Task: estimate the WC result for trigonal Nb₂O₉Pb₃Ti (P3̄m1, trigonal).
Answer: computed band gap 0.0 eV

Q: What does MACE-MPA-0 (machine-learned potential) give for Na2VS2F (C2/m) (at 4 GPa)?
A: The volume is 15 Å³ per atom.

Q: What does PET-OMat-S (machine-learned potential) give for monoclinic Al₂BaO₆Zr (P2₁/c, monoclinic) (under 10 GPa)?
A: The volume is 13 Å³ per atom.

Task: estimate the PBEsol result for monoclinic OTa₆ (C2/m, monoclinic) (under 3 GPa).
Answer: density of states N(E) averaged over approximately E_F ± 0.4 eV 0.653 states/eV per atom

Q: What does r2SCANh give for HfCrRuAl (F-43m) (+0.8% biaxial strain in the (111) plane)?
A: The net magnetic moment μ is 0.8 μ_B/atom.

Q: What does r2SCAN+D3(BJ)-ATM+SOC give for cubic Kr (Fm3̄m, cubic)?
A: The volume is 47 Å³ per atom.

Task: estimate the r2SCAN result for TiNbSn2As2 (P4mm) (+3% biaxial strain in the (001) plane).
Answer: volume 21 Å³ per atom

Q: What does PBEsol give for orthorhombic GaLaPdSi (Cmcm, orthorhombic)?
A: The volume is 20 Å³ per atom.

Task: estimate the r2SCAN result for trigonal C₂GaInLu₂O₂ (P3m1, trigonal).
Answer: Debye temperature from elastic constants 432.8 K

Task: estimate the vdW-DF3-opt1 result for orthorhombic Ga₄InP₄Sb (Imm2, orthorhombic) (under biaxial strain of +2% in the (001) plane).
Answer: computed band gap 0.0 eV

Task: estimate the PBEsol result for Sc2InGaN4 (Ima2) (at 7.5 GPa).
Answer: volume 13 Å³ per atom

Q: What does SevenNet-l3i5 (machine-learned potential) give for tetragonal Ga₂PtSiSr (I4mm, tetragonal) (under 10 GPa)?
A: The volume is 18 Å³ per atom.

Q: What does LDA give for CS2 (Cmce) (at 4 GPa)?
A: The volume is 18 Å³ per atom.

Task: estimate the PBEsol result for trigonal AgAuCe₂Si₂ (P3m1, trigonal) (under uniaxial strain of -4.5% in the [11̄00] direction).
Answer: average lateral strain 1.963 %

Q: What does HSEsol+SOC give for cubic Ca₂O₆TaZr (Fm3̄m, cubic)?
A: The volume is 13 Å³ per atom.

Task: estimate the r2SCAN result for Ir4Rh5Ni (P4/mmm) (-1% uniaxial strain along [001]).
Answer: average lateral strain 0.314 %

Q: What does r2SCAN give for CaAu2Sn7 (I4/mmm)?
A: The volume is 26 Å³ per atom.

Task: estimate the PBEsol result for tetragonal GeNb₇ (I4/mmm, tetragonal) (under uniaxial strain of +3% in the [110] direction).
Answer: volume 17 Å³ per atom

Q: What does PET-OMAD-S (machine-learned potential) give for orthorhombic InSr (Cmcm, orthorhombic)?
A: The formation energy per atom is -0.5 eV/atom.

Q: What does LDA give for monoclinic Pb₄S₃Se₃Sn₂ (Cm, monoclinic) (remark: doubtful: it includes the strain energy of another functional's geometry)?
A: The formation energy per atom is -0.5 eV/atom.

Task: estimate the PET-OMat-S (machine-learned potential) result for tetragonal AlV₂ (I4/mmm, tetragonal).
Answer: compression modulus 149 GPa

Q: What does r2SCAN give for tetragonal Ca₂Ga₄Li₃Ni (P4̄m2, tetragonal)?
A: The density is 3.887 g cm⁻³, the ⟨d_NN⟩ is 2.638 Å, the a is 4.234 Å, the unit-cell edge length c is 10.45 Å and the mean first-shell distance ⟨R⟩ for the Li site is 2.547 Å.

Q: What does PBEsol give for triclinic In₃Sb₂Sc₃Te₄ (P1̄, triclinic)?
A: The formation energy per atom is -0.6 eV/atom.

Task: estimate the SCAN0 result for monoclinic Cd₂Mg₈SSe₃Te₆ (Pm, monoclinic).
Answer: computed band gap 2.8 eV